bare iridium (111) substrate, band of the symmetric C-H stretch of CH2 bonded to C and Ir (mixed with the antisymmetric C-H stretch of CH3 bonded to C; one mode per cell) at the reacting site after the step ZnEt2 → ZnEt* + Et*, 1.0 nm² cell by r²SCAN+rVV10 (remark: noisy force constants; the product may have lower forms) => bond-projected interatomic force constant in Cartesian coordinates 29.4 eV/Å²